DFT results

Task: estimate the HISS result for Ca2Pd4SnGeSi2 [P4mm, no. 99] (superlattice with a 2 + 2 repeat).
Answer: volume 18.9 Å3/atom

Task: estimate the SevenNet-0 (machine-learned potential) result for Ti2ZnCdMg4 [P4/mmm, no. 123] (superlattice with a 2 + 2 repeat).
Answer: volume 19.4 Å3/atom

Q: What does OFR2 give for LaAgPb [P63mc, no. 186]?
A: The volume is 26.6 Å3/atom.

Task: estimate the DFT (PBEsol) result for nickel carbide [P6322, no. 182].
Answer: volume 9.5 Å3/atom

Task: estimate the HISS result for HfTiV6 [P4mm, no. 99] (superlattice with a 1 + 1 repeat) (remark: doubtful: it relaxed to a cell whose proportions differ from the given one's by over 8%).
Answer: volume 14.8 Å3/atom

Task: estimate the rigid-ion Morse (force field) result for magnesium metastannate [Cmcm, no. 63].
Answer: volume 11.0 Å3/atom

Q: What does MACE-MPA-0 (machine-learned potential) give for Zr8MnNi [C2/m] (1 + 1 superlattice)?
A: The volume is 20.5 Å3/atom.

Task: estimate the MACE-MPA-0 (machine-learned potential) result for AgCu2 [Cmcm, no. 63].
Answer: volume 14.1 Å3/atom

Task: estimate the DFT (PBEsol) result for RuSiTe4 [P21/c] (1 + 1 superlattice).
Answer: volume 24.0 Å3/atom

Q: What does MACE-MPA-0 (machine-learned potential) give for SrGa3Al [I4mm, no. 107]?
A: The volume is 22.0 Å3/atom.

Task: estimate the DFT (PBEsol) result for MnCdSe2 [P-6m2, no. 187] (superlattice with a 2 + 2 repeat) (remark: not the ground state).
Answer: volume 20.7 Å3/atom

Task: estimate the r2SCAN meta-GGA result for RhIn2 [Fm-3m, no. 225].
Answer: volume 21.1 Å3/atom

Q: What does SevenNet-l3i5 (machine-learned potential) give for Sc3BiSeS [Pmmm] (1 + 1 superlattice)?
A: The volume is 21.7 Å3/atom.

Q: What does PET-MAD-S 1.6 (machine-learned potential) give for SrHgBi [P63mc, no. 186] (remark: doubtful: it relaxed to a cell whose proportions differ from the given one's by over 8%)?
A: The volume is 32.6 Å3/atom.

Task: estimate the r2SCAN meta-GGA result for Sc2HfZrN4 [P4/mmm, no. 123] (superlattice with a 2 + 2 repeat).
Answer: volume 11.6 Å3/atom

Q: What does DFT (PBEsol) give for ZnSnAsP [P-4, no. 81] (superlattice with a 2 + 2 repeat)?
A: The volume is 23.6 Å3/atom.